Simulation summary

compound & symmetry & theory & net moment [μB/atom] \\
\hline
Y$_{3}$Ni$_{2}$MnAl$_{3}$ & P$\bar{6}$2m, no. 189 & MS-B86bl & 0.4 \\